{"compound": "wurtzite (B4) ZnO with a bare (10-10) surface", "system": "surface Zn atom (bonded to 3 O, and to N of the adsorbate; 0.1 Å above the adsorbate-free surface's top heavy atom) beside the adsorbed product of the step SiMe3(NMe2) → SiMe3* + NMe2*, θ = 0.75 nm⁻²", "method": "r2SCAN ΔSCF on r2SCAN+rVV10 geometries", "remark": "its lab check passed, but had no case like this; its calibration, in a metal, may not carry over; the product may have lower forms", "Zn 2p3/2 binding energy (referenced to the vacuum level of the adsorbate-free surface, calibrated to one measured line) [eV]": 1026.02}
{"compound": "clean amorphous InGaZnO4", "system": "surface Zn atom (bonded to 3 O, and to P of the adsorbate; 1.6 Å below the adsorbate-free surface's top heavy atom) beside intact adsorbed PH3, θ = 0.86 nm⁻²", "method": "r2SCAN ΔSCF on r2SCAN+rVV10 geometries", "remark": "its lab check passed, but had no case like this; one small patch, and a learned potential made the glass; its calibration, in a metal, may not carry over", "Zn 2p3/2 binding energy (referenced to the vacuum level of the adsorbate-free surface, calibrated to one measured line) [eV]": 1027.71}